Simulation summary

## a-GaZnO (Ga:Zn = 1:5), O atom (bonded to 4 Zn; 3.30 Å from the defect) at an O vacancy holding two H (charge 0; as two H on metals; the missing O was bonded to 4 Zn; nearest metals Zn at 2.0 Å, Zn at 2.1 Å, Zn at 2.4 Å, Zn at 2.8 Å and Zn at 2.9 Å)
HSE06 on r²SCAN geometries results
remark: such values missed their lab check; a learned potential made the glass; includes a lasting rearrangement of the glass
¹⁷O C_Q: 2.05 MHz

## a-InGaO (In:Ga = 1:5), O atom (bonded to 3 Ga at 1.86 to 2.08 Å), defect-free, quenched sample 5
r²SCAN with semicore states results
remark: such values missed their lab check; a learned potential made the glass
¹⁷O C_Q: 3.98 MHz

## hydroxylated m-HfO<sub>2</sub>(-111) surface with 2.3 nm⁻² terminal and 2.3 nm⁻² bridging OH, reaction O-H* + InCp → O-In* + CpH (first ligand exchange), 1.31 nm² cell
transition-state theory on HSE06-D3(BJ)//r²SCAN+rVV10 results
remark: r2SCAN+rVV10 missed its lab check on barriers; other bonds change too
log10 of the reaction rate per free site (s⁻¹) from the gas phase at 1 Torr and 100 °C: 3.9
log10 of the reaction rate per free site (s⁻¹) from the gas phase at 1 Torr and 200 °C: 3.5
log10 of the reaction rate per free site (s⁻¹) from the gas phase at 1 Torr and 300 °C: 3.2
log10 of the reaction rate per free site (s⁻¹) from the gas phase at 1 Torr and 400 °C: 3.1
decadic logarithm of the unimolecular rate constant (s⁻¹) for reaction of the adsorbed complex at 100 °C: 4.0
decadic logarithm of the unimolecular rate constant (s⁻¹) for reaction of the adsorbed complex at 200 °C: 6.0

## Hf (hafnium metal) in P6<sub>3</sub>/mmc, #194, vacancy-assisted silicon migration, on Hf's site, paired with a vacancy of Hf
RPBE on r²SCAN geometries results
remark: not checked against measurements
barrier to migration parallel to the (001) plane: 0.93 eV
upper bound on the migration barrier for three-dimensional diffusion: 1.05 eV
E<sub>saddle</sub>,max (solute hops) − E<sub>min</sub> (solute–vacancy pair): 0.93 eV
E<sub>b</sub>(solute–vacancy), with E<sub>b</sub> > 0 for attraction: 0.11 eV

## amorphous SiO<sub>2</sub> with 4.1 OH groups/nm², C atom (in C4H11OSi; bonded to 3 H and Si; one of 2 alike) of the adsorbed product of the step O-H* + SiMe3(OEt) → O-SiMe2(OEt)* + CH4, coverage 0.69 per nm²
r²SCAN ΔSCF on r²SCAN+rVV10 geometries results
remark: not checked against measurements; one small patch, and a learned potential made the glass; the surface is metastable, as it has a lower form; the product may have lower forms
core-level C 1s binding-energy shift (relative to C bonded to 3 H and Si in gaseous SiMe3(OEt)): 0.08 eV

## M-phase (P21/c) ZrO<sub>2</sub> (-111) film with 6 layers of metal ions and vacuum on both sides, with 2 H2O taken up on each face, doped with 1 Ti for Zr per 44 Å² cell, dopants in the middle layers
r²SCAN+rVV10 results
remark: not checked against measurements
average effective coordination number (ECN) of titanium atoms: 5.4
mean titanium bond length ⟨d⟩: 1.996 Å
mean Bader charge q<sub>B</sub> of titanium: 2.33 e
avg. bond-vector change (far from dopants): 0.02 Å

## the gas-phase ligand exchange TiBr4 + In(CH3)3 → Ti(CH3)Br3 + In(CH3)2Br
transition-state theory with Eckart tunneling on ωB97M-V//ωB97X-D3(BJ) results
remark: not checked against measurements; part of the path wasn't followed, so the barrier may be higher
log₁₀ of the second-order rate constant (cm³ molecule⁻¹ s⁻¹) in the infinite-pressure limit at 100 °C: -16.8
log₁₀ of the second-order rate constant (cm³ molecule⁻¹ s⁻¹) in the infinite-pressure limit at 200 °C: -16.5
log₁₀ of the second-order rate constant (cm³ molecule⁻¹ s⁻¹) in the infinite-pressure limit at 300 °C: -16.2
log₁₀ of the second-order rate constant (cm³ molecule⁻¹ s⁻¹) in the infinite-pressure limit at 400 °C: -16.0

## diamond-cubic Ge in Fd-3m, Si on Ge's site next to interstitial H, at the measured lattice, charge 0, spin 1/2, about C3v symmetry, nucleus: Ge with 4 Ge at 2.43 to 2.45 Å, 6.65 Å from the atom with the most spin, mean of 3 alike
HSE results
remark: this charge is never the stable one; probably depends on the cell's size
net spin within the atom's Voronoi cell: 0.012 electrons
s-projected spin magnetization within the atom's PAW sphere: 0.003 electrons
integrated d spin density inside the atomic PAW sphere: 0.001 electrons